First-principles data

With HSE, we obtain for Ge on Si's site near the interface of pseudomorphic Si0.75Ge0.25 on Si(001) (7.5 Å into the Si from interface 1, at a site bonded to 4 Si) (remark: one site in one model; shallow levels aren't counted) a charge state with the lowest formation energy at every Fermi level in the Si0.75Ge0.25 gap of 0.00 e.
With HISS, we obtain for P on Si's site near the interface of SiO2 on Si0.75Ge0.25(001) strained to Si (3.5 Å from interface 1 on the Si0.75Ge0.25 side) (remark: one site in one model; shallow levels aren't counted) a charge state with the lowest formation energy at every Fermi level in the Si0.75Ge0.25 gap of 1 e.